Os adatom on Ag(111) by r2SCAN+rVV10 → nearest Ag neighbor distance in the transition-state geometry of the most favorable hop 2.61 Å, adatom height at the transition state of the easiest hop, relative to the clean surface's outermost atom 1.92 Å, q_Bader(TS), lowest-barrier hop -0.04 e, unsigned Hirshfeld spin moment of the adatom in the transition state for the easiest hop 2.96 Bohr magnetons